First-principles data

1. ZrMgN₂ (No. 141): a search for hops corrected in HSE06 (with a learned potential, which alone relaxed some or all structures) HSE06 migration barrier of interstitial Cu along the lowest-energy path 0.825 eV
2. SnLa₂O₅ (No. 62), ion: Cu, by: interstitial, directions: 1: HSE06 (on a learned potential's structures, which DFT didn't relax again where its forces were small, with any size correction from that potential's own relaxations, and in HSE06's lattice) HSE06 migration barrier of interstitial Cu along the lowest-energy path 0.362 eV
3. olivine-type GaYCaO₄ (No. 62): a search for hops corrected in HSE06 (with a learned potential, which alone relaxed some or all structures) HSE06 migration barrier of interstitial Cu along the lowest-energy path 0.762 eV
4. Ga₂Sr₂O₅ (No. 61): HSE06 (on a learned potential's structures, which DFT didn't relax again where its forces were small, with any size correction from that potential's own relaxations, and in HSE06's lattice) HSE06 migration barrier of interstitial Cu along the lowest-energy path 1.885 eV
5. TiGa₄O₈ (No. 12): HSE06 (on a learned potential's structures, which DFT didn't relax again where its forces were small, with any size correction from that potential's own relaxations, and in HSE06's lattice) HSE06 migration barrier of interstitial Cu along the lowest-energy path 0.142 eV
6. VPtO₄ (No. 109): HSE06 (on a learned potential's structures, which DFT didn't relax again where its forces were small, with any size correction from that potential's own relaxations, and in HSE06's lattice) HSE06 migration barrier of interstitial Cu along the lowest-energy path 0.25 eV
7. TaLiO₂ (No. 194): a search for hops corrected in HSE06 (with a learned potential, which alone relaxed some or all structures) HSE06 migration barrier of interstitial Cu along the lowest-energy path 0.098 eV
8. Bi₂Ag₄O₅ (No. 52): HSE06 (on a learned potential's structures, which DFT didn't relax again where its forces were small, with any size correction from that potential's own relaxations, and in HSE06's lattice) HSE06 migration barrier of interstitial Cu along the lowest-energy path 0.871 eV
9. α-SrSiO₃, ion: Cu, by: interstitial, directions: 1: a search for hops corrected in HSE06 (with a learned potential, which alone relaxed some or all structures) (remark: here with no correction for the supercell's size) HSE06 migration barrier of interstitial Cu along the lowest-energy path 0.93 eV
10. Ti₂Pr₂O₇ (No. 227), ion: Cu, by: interstitial, directions: 1: HSE06 (on a learned potential's structures, which DFT didn't relax again where its forces were small, with any size correction from that potential's own relaxations, and in HSE06's lattice) HSE06 migration barrier of interstitial Cu along the lowest-energy path 1.433 eV
11. Ba4Nb2O9 (P63/m): HSE06 (on a learned potential's structures, which DFT didn't relax again where its forces were small, with any size correction from that potential's own relaxations, and in HSE06's lattice) HSE06 migration barrier of interstitial Cu along the lowest-energy path 1.525 eV
12. SrVO3Cl (Pnma): HSE06 (on a learned potential's structures, which DFT didn't relax again where its forces were small, with any size correction from that potential's own relaxations, and in HSE06's lattice) HSE06 migration barrier of interstitial Cu along the lowest-energy path 0.278 eV
13. ZnMn2O4 (I41/amd): HSE06 (on a learned potential's structures, which DFT didn't relax again where its forces were small, with any size correction from that potential's own relaxations, and in HSE06's lattice) (remark: here with no correction for the supercell's size) HSE06 migration barrier of interstitial Cu along the lowest-energy path 0.267 eV
14. Ca₃SbBO₃ (No. 194), ion: Cu, by: interstitial, directions: 1: a search for hops corrected in HSE06 (with a learned potential, which alone relaxed some or all structures) HSE06 migration barrier of interstitial Cu along the lowest-energy path 0.33 eV
15. VSnO₄ (No. 65): HSE06 (on a learned potential's structures, which DFT didn't relax again where its forces were small, with any size correction from that potential's own relaxations, and in HSE06's lattice) (remark: here with no correction for the supercell's size) HSE06 migration barrier of interstitial Cu along the lowest-energy path 0.359 eV
16. HfBa₂O₄ (No. 139): HSE06 (on a learned potential's structures, which DFT didn't relax again where its forces were small, with any size correction from that potential's own relaxations, and in HSE06's lattice) (remark: here with no correction for the supercell's size) HSE06 migration barrier of interstitial Cu along the lowest-energy path 0.626 eV
17. CrTiSbO6 (P42nm): HSE06 (on a learned potential's structures, which DFT didn't relax again where its forces were small, with any size correction from that potential's own relaxations, and in HSE06's lattice) HSE06 migration barrier of interstitial Cu along the lowest-energy path 1.057 eV
18. TaLaO₄ (No. 36): HSE06 (on a learned potential's structures, which DFT didn't relax again where its forces were small, with any size correction from that potential's own relaxations, and in HSE06's lattice) HSE06 migration barrier of interstitial Cu along the lowest-energy path 0.289 eV
19. MoGd₂O₆ (No. 15): a search for hops corrected in HSE06 (with a learned potential, which alone relaxed some or all structures) (remark: here with no correction for the supercell's size) HSE06 migration barrier of interstitial Cu along the lowest-energy path 1.181 eV
20. InNaSi₂O₆ clinopyroxene, ion: Cu, by: interstitial, directions: 1: a search for hops corrected in HSE06 (with a learned potential, which alone relaxed some or all structures) HSE06 migration barrier of interstitial Cu along the lowest-energy path 1.025 eV
21. Bi₂Ge₃O₉ (No. 176): HSE06 (on a learned potential's structures, which DFT didn't relax again where its forces were small, with any size correction from that potential's own relaxations, and in HSE06's lattice) HSE06 migration barrier of interstitial Cu along the lowest-energy path 0.364 eV
22. Al₂Ca₂O₅ (No. 46): a search for hops corrected in HSE06 (with a learned potential, which alone relaxed some or all structures) (remark: here with no correction for the supercell's size) HSE06 migration barrier of interstitial Cu along the lowest-energy path 0.458 eV
23. PbBiVO5 (P-1), ion: Cu, by: interstitial, directions: 1: a search for hops corrected in HSE06 (with a learned potential, which alone relaxed some or all structures) HSE06 migration barrier of interstitial Cu along the lowest-energy path 0.43 eV
24. Ca3VN3 (Cmcm): a search for hops corrected in HSE06 (with a learned potential, which alone relaxed some or all structures) (remark: here with no correction for the supercell's size) HSE06 migration barrier of interstitial Cu along the lowest-energy path 0.611 eV
25. NiC₂O₄ (No. 14): HSE06 (on a learned potential's structures, which DFT didn't relax again where its forces were small, with any size correction from that potential's own relaxations, and in HSE06's lattice) HSE06 migration barrier of interstitial Cu along the lowest-energy path 0.77 eV
26. hexagonal perovskite Ta₄Ba₅O₁₅, ion: Cu, by: interstitial, directions: 1: a search for hops corrected in HSE06 (with a learned potential, which alone relaxed some or all structures) HSE06 migration barrier of interstitial Cu along the lowest-energy path 1.391 eV
27. Ti₃Sr₂O₈ (No. 12): HSE06 (on a learned potential's structures, which DFT didn't relax again where its forces were small, with any size correction from that potential's own relaxations, and in HSE06's lattice) (remark: here with no correction for the supercell's size) HSE06 migration barrier of interstitial Cu along the lowest-energy path 0.898 eV
28. NdNaO₂ (No. 141): a search for hops corrected in HSE06 (with a learned potential, which alone relaxed some or all structures) HSE06 migration barrier of interstitial Cu along the lowest-energy path 0.533 eV
29. Nb₆Sr₁₄O₂₉ (No. 1): HSE06 (on a learned potential's structures, which DFT didn't relax again where its forces were small, with any size correction from that potential's own relaxations, and in HSE06's lattice) (remark: here with no correction for the supercell's size) HSE06 migration barrier of interstitial Cu along the lowest-energy path 1.631 eV
30. MnZnGeO₄ (No. 62): HSE06 (on a learned potential's structures, which DFT didn't relax again where its forces were small, with any size correction from that potential's own relaxations, and in HSE06's lattice) (remark: here with no correction for the supercell's size) HSE06 migration barrier of interstitial Cu along the lowest-energy path 1.273 eV
31. MgSr₃Si₂O₈ (No. 15): a search for hops corrected in HSE06 (with a learned potential, which alone relaxed some or all structures) (remark: here with no correction for the supercell's size) HSE06 migration barrier of interstitial Cu along the lowest-energy path 0.681 eV
32. FeLa₃O₆ (No. 36): a search for hops corrected in HSE06 (with a learned potential, which alone relaxed some or all structures) HSE06 migration barrier of interstitial Cu along the lowest-energy path 0.239 eV